Be4TeSe3 (P-43m) was studied in r2SCAN+rVV10, where its mass density equals 4.53 g/cm^3, its energy relative to competing phases equals 34 meV/atom and its atomisation energy per atom equals 4.06 eV/atom.
Within optB86b-vdW, BaAu2 (P6/mmm) is found to have a mass density of 10.62 g/cm^3, an energy relative to competing phases of -62 meV/atom and a DOS at EF of 0.30 per eV per atom.
Within r²SCAN, CsHf4Zr6As8Te4 (P2/m) is found to have a mass density of 7.17 g/cm^3, an energy relative to competing phases of 34 meV/atom, an atomisation energy per atom of 5.22 eV/atom and a DOS at EF of 0.36 per eV per atom.
Cu5Ga3Al2Se9S (C2) was studied in r²SCAN, where its mass density equals 5.14 g/cm^3, its energy relative to competing phases equals 8 meV/atom and its atomisation energy per atom equals 3.71 eV/atom.
β-Bi2O3 was studied in r²SCAN, where its mass density equals 8.91 g/cm^3, its energy relative to competing phases equals 8 meV/atom and its atomisation energy per atom equals 3.89 eV/atom. When it is measured, the density is 9.17 g/cm³ (β, metastable phase). When Bi2O3 (P21/c) is measured, the cohesive energy is 1735.6 kJ/mol (298 K, enthalpy of atomisation at 298.15 K).
Li3MoO4 (Pc) was studied in r2SCAN+U, where its mass density equals 4.08 g/cm^3 and its energy relative to competing phases equals 19 meV/atom.
InAl3As4 (I-42m) was studied in r2SCAN+rVV10, where its mass density equals 4.30 g/cm^3, its energy relative to competing phases equals 3 meV/atom and its atomisation energy per atom equals 3.81 eV/atom.
Ca3As2O6 (P2_1/c) was studied in r²SCAN, where its mass density equals 3.59 g/cm^3, its energy relative to competing phases equals -9 meV/atom and its atomisation energy per atom equals 5.10 eV/atom.
Within GGA-PBEsol, MgNi2Ge (Fm-3m) is found to have a mass density of 7.18 g/cm^3, an energy relative to competing phases of 105 meV/atom and a DOS at EF of 0.52 per eV per atom.
Within r2SCAN+rVV10, Tl2ReTcS4 (R-3) is found to have a mass density of 7.50 g/cm^3, an energy relative to competing phases of 0 meV/atom and an atomisation energy per atom of 4.57 eV/atom.
LiNi3B2 (P6_222) was studied in r²SCAN, where its mass density equals 5.97 g/cm^3, its energy relative to competing phases equals -41 meV/atom, its atomisation energy per atom equals 5.00 eV/atom and its DOS at EF equals 0.23 per eV per atom.
Ca3Hg3Sb4 (Cmc2_1) was studied in r²SCAN, where its mass density equals 6.83 g/cm^3, its energy relative to competing phases equals 12 meV/atom, its atomisation energy per atom equals 2.44 eV/atom and its DOS at EF equals 0.04 per eV per atom.
Mg3NiO4 (Pm-3m) was studied in r2SCAN+U, where its mass density equals 4.38 g/cm^3 and its energy relative to competing phases equals -5 meV/atom.
Li2CuVSe2S2 (Cmm2) was studied in r²SCAN, where its mass density equals 3.18 g/cm^3, its energy relative to competing phases equals 47 meV/atom and its atomisation energy per atom equals 3.82 eV/atom.
Within r²SCAN, Zr2CuZn (Fm-3m) is found to have a mass density of 7.22 g/cm^3, an energy relative to competing phases of 58 meV/atom, an atomisation energy per atom of 4.37 eV/atom and a DOS at EF of 0.91 per eV per atom.
BaSr3Hf4Ge4O20 (P2) was studied in r²SCAN, where its mass density equals 6.30 g/cm^3, its energy relative to competing phases equals 4 meV/atom and its atomisation energy per atom equals 6.29 eV/atom.